Computed values

P63/mmc Ho(0001) on Fm-3m Ir(111) by r2SCAN+rVV10 → work of separation 5.01 J/m², shortest distance across 2.54 Å, contact potential -2.25 eV
P6/mmm YSi2(10-10) on Fddd Sc2Te3(001) by r2SCAN+rVV10 (remark: this method failed a lab check: work of separation) → work of separation 0.700 J/m²
rhombohedral zinc hexafluorostannate (11-20) with a tetragonal PdHg(101) overlayer by r2SCAN+rVV10 → shortest distance across 2.44 Å, interface dipole -1.01 eV
cubic iridium triphosphide (110) on top of tetragonal copper indium sulfide (110) by r2SCAN+rVV10 with HSE06 band edges → valence offset (film less substrate) 1.17 eV, conduction offset (film less substrate) 0.679 eV
rhombohedral aluminum fluoride (10-14) with a tetragonal zinc tin arsenide (110) overlayer by r2SCAN+rVV10 → work of separation 0.645 J/m², shortest distance across 2.07 Å, interface dipole -1.82 eV
zinc-blende boron nitride (110) with a monoclinic nickel tungstate (120) overlayer by r2SCAN+rVV10 → work of separation 1.13 J/m², shortest distance across 1.49 Å, interface dipole -0.563 eV
Pd2PrAs2 in I4/mmm by DFT-r2SCAN → shear modulus 40 GPa, Young's modulus 109 GPa
antimony(0001)/lithium niobate (11−20) by r2SCAN+rVV10 with HSE06 band edges → electron barrier 1.25 eV